optB88-vdW gives a (0001) slab of Pd<sub>3</sub>AuSb<sub>8</sub> [R-3] (11.3 Å thin film) an electron work function of 4.54 eV.
OFR2 gives ordered Sn<sub>0.6</sub>Ge<sub>0.4</sub>Se<sub>2</sub> [P-3m1] a DOS near E<sub>F</sub> (about ±0.4 eV) of 0.292 states/eV per atom.